Calculated properties

With r²SCAN, we obtain for an O atom (bonded to 2 In and 1 Ga; 2.53 Å from the defect) at interstitial H (charge -1; as a hydroxyl; nearest metals Ga at 2.4 Å, Zn at 2.5 Å, Ga at 3.1 Å, Ga at 3.6 Å and Zn at 3.6 Å) in low-density amorphous structure of InGaZnO4 at 5.24 grams per cubic centimetre (remark: such values missed their lab check; a learned potential made the glass; it may ionize in a larger cell; metals trap two of the electrons, and in HSE06 such forms are almost never as stable as charge +1; includes a lasting rearrangement of the glass) a ¹⁷O C_Q of -5.10 MHz and an EFG asymmetry parameter η of 0.78.